Simulation summary

a film of body-centered cubic Na(100) on tetragonal AgGaS₂(101) was studied in r2SCAN+rVV10 with HSE06 band edges (remark: this method failed a lab check: a barrier's change between two metals on one substrate), where its electron barrier height equals -0.00102 eV and its hole barrier height equals 2.27 eV.
Within r2SCAN, Bi₄CaMg₅ (P-3m1, no. 164) is found to have a magnetic moment of 0.00 μ_B/atom.
AlB2-type MnB2 (P6/mmm) was studied in r2SCAN, where its shear modulus G equals 165 GPa and its Young's modulus E equals 387 GPa.
Within r2SCAN+rVV10, rhombohedral MgPdF₆(01-12) covered by orthorhombic Ba₂ZnBi₂(010) is found to have an ideal work of separation (W_sep) of 3.05 J m-2, a shortest film–substrate distance of 2.13 Å and an interface dipole potential of -4.41 eV.
cubic ScAl₃(111) covered by orthorhombic TiGe₂(001), coincidence cell 2 was studied in r2SCAN+rVV10, where its ideal work of separation (W_sep) equals 2.69 J m-2, its shortest film–substrate distance equals 2.68 Å and its contact potential difference Φ(TiGe₂) − Φ(ScAl₃) equals -0.0962 eV.
Within r2SCAN+rVV10 with HSE06 band edges, 1L-MoTe₂/1L-Mo₀.₅W₀.₅S₂ (remark: this method failed a lab check: barrier for holes) is found to have a valence band offset ΔEv (positive if lower in MoTe₂) of -0.924 eV.
Pbca PdS2(001) on P-4m2 AlInP2(112) [zincblende (110)], fit 2 was studied in r2SCAN+rVV10, where its ideal work of separation (W_sep) equals 0.348 J m-2, its shortest film–substrate distance equals 2.16 Å and its interface dipole potential equals 0.349 eV.
Within r2SCAN+rVV10 with HSE06 band edges, a cubic Ge(100)/cubic BaZrO₃(100) junction is found to have a valence band offset ΔEv (positive if lower in BaZrO₃) of 3.87 eV and a conduction band offset ΔEc (positive if lower in BaZrO₃) of -0.143 eV.